DFT results

crystal & space group & theory & result \\
\hline
hafnium niobium sulfide HfNb$_{3}$S$_{6}$ & P6$_{3}$22 & r2SCAN & states at the Fermi level 0.37 per eV per atom \\
intermetallic Zr$_{3}$In$_{2}$Al & P4/mmm & r2SCAN & shear modulus 57.8 GPa; Young's modulus 146 GPa; Poisson ratio 0.26; density 6.98 g/cm³; hydrostatic bulk modulus 103 GPa; universal anisotropy index 0.64 \\
C15 YbRh$_{2}$ & - & r2SCAN & net magnetic moment 0.0 μB per atom \\
niobium sulfide Nb$_{2}$S$_{9}$ & P$\bar{1}$ & r2SCAN+rVV10 & bulk over shear modulus 1.87; longitudinal sound speed 3.39 km/s; transverse sound speed 1.90 km/s; mean sound speed 2.11 km/s; Debye temperature 223 K; minimum lattice thermal conductivity 0.50 W/(m K) \\
intermetallic ErPtIn & P$\bar{6}$2m & r2SCAN & mean Bader charge (Er) 1.66 e; mean Bader charge (Pt) -1.78 e; mean Bader charge (In) 0.12 e \\
alpha″-Fe$_{8}$N & - & r2SCAN & volume 11 Å³ per atom \\
barium manganese oxide Ba$_{8}$Mn$_{8}$O$_{23}$ & Amm2 & r2SCAN+U & distance to the next valence band of its spin 0.00 eV \\
La$_{6}$SbP$_{2}$Se$_{3}$ & C2/m & r2SCAN+rVV10 & width of hyperbolic range 0.00 eV; mean interband ε2 from 800 to 2500 nm 4.3 \\
CaIr2Zn9 & I41/amd & r2SCAN & reflectance (450 nm) 59 %; reflectance (550 nm) 57 %; reflectance (633 nm) 62 %; reflectance (650 nm) 64 % \\
intermetallic ZrIr$_{6}$Ga$_{5}$ & Cmmm & r2SCAN & colour CIELAB (L*) 75; colour CIELAB (a*) 2; colour CIELAB (b*) 3; colour CIELAB (C*) 3 \\
rubidium thallium copper chloride RbTlCuCl$_{5}$ & C2/c & r2SCAN+rVV10 & theoretical least direct gap with spin-orbit coupling 0.30 eV \\
C$_{16}$H$_{12}$FeN$_{8}$ & C2/c & r2SCAN+rVV10 & elastic constant (C11) 23.5 GPa; elastic constant (C12) 18.9 GPa; elastic constant (C13) 19.4 GPa; elastic constant (C22) 35.9 GPa; elastic constant (C23) 15.0 GPa; elastic constant (C33) 30.1 GPa \\